Calculated properties

## InGaZnO4 in a low-density amorphous state at 5.24 g/cm³, Ga atom (neighbours O at 1.82, 1.84 and 1.90 Å; H at 1.56 Å; nearest metal Zn at 3.09 Å; 1.56 Å from the defect) at interstitial H (charge -1; as H on metal; nearest metals Ga at 1.6 Å, Zn at 3.1 Å, Zn at 3.2 Å, Ga at 3.2 Å and Zn at 3.3 Å)
HSE06 ΔSCF on r2SCAN geometries results
remark: not checked against measurements; a learned potential made the glass; usually not the lowest form at this charge; without the cell's charged background, about 0.2 eV higher per unit of positive charge
Ga 2p XPS binding energy shift vs. the mean over Ga atoms in the defect-free film: -0.64 eV